DFT results

| formula | space group | system | experiment | functional | remark | surface energy [J/m²] |
|---|---|---|---|---|---|---|
| hcp Co | P63/mmc | (0001) surface, 14.1 Å film | Co (β (HCP), P63/mmc): mean surface energy = 2.1 J/m² | EAM (force field) | - | 2.3 |
| rock-salt RbF | Fm-3m | (001) surface, 14.0 Å film | - | SevenNet-l3i5 (machine-learned potential) | - | 0.2 |
| (112̄0)-oriented ZnHgTe₂ surface | R3m | thickness t = 9.0 Å | - | PBE | - | 0.1 |
| In3Al2P5 | R3m | (11-20) surface, 4.1 Å film | - | AM05 | doubtful: it includes the strain energy of another functional's geometry | 0.6 |
| (110)-oriented MoPAs surface | Cmc2₁ | thickness t = 12.4 Å | - | PBEsol | doubtful: it includes the strain energy of another functional's geometry | 1.9 |
| HfZrN2 | C2/m | (010) surface, 6.4 Å film | - | r2SCAN | - | 2.6 |
| CuTaO3 | R-3c | (11-20) surface, 7.8 Å film | - | RPBE | doubtful: it includes the strain energy of another functional's geometry | 0.8 |
| (100)-oriented CaBe₂Ge₂ surface | P4/nmm | thickness t = 5.9 Å | - | MACE-MPA-0 (machine-learned potential) | - | 0.8 |
| (100)-oriented theta-Al₂O₃ surface | C2/m | thickness t = 17.4 Å | Al2O3 (phase not stated): mean surface energy = 0.905 J/m² (face) | MS2 | doubtful: it includes the strain energy of another functional's geometry | 0.8 |
| (010)-oriented TiVO₄ surface | Cmmm | thickness t = 13.1 Å | - | r2SCAN | doubtful: it includes the strain energy of another functional's geometry | 0.4 |
| CrB-type CaSi | Cmcm | (001) surface, 13.5 Å film | - | r2SCAN | doubtful: it includes the strain energy of another functional's geometry | 0.8 |
| TiW | Cmmm | (100) surface, 9.4 Å film | - | MACE-MPA-0 (machine-learned potential) | - | 2.5 |
| lautite (CuAsS) | Pnma | (100) surface, 22.9 Å film | - | PBEsol | doubtful: it includes the strain energy of another functional's geometry | 0.5 |
| (101̄1)-oriented PtCu₄ surface | R3̄m | thickness t = 4.5 Å | - | MEAM (force field) | - | 1.4 |
| (101̄0)-oriented HfReSi surface | P6̄2m | thickness t = 12.0 Å | - | r2SCAN | - | 3.0 |
| (101)-oriented collapsed tetragonal CaFe₂As₂ surface | - | thickness t = 11.0 Å | - | PBEsol | doubtful | 1.6 |